When In4GaAs2Bi3 (space group I-4m2, #119) is calculated with SevenNet-0 (machine-learned potential), the wavenumber of the lowest-lying optical phonon at the Brillouin zone centre (negative if imaginary) is 27.27 cm^-1.